Simulation summary

We ran r²SCAN on Sc2CrIr5B2 in P4/mbm and found that its number of 2p electrons per boron atom in filled states is 2.6 and its boron 2p band centre (filled states only, Fermi level at zero) is -5.58 eV.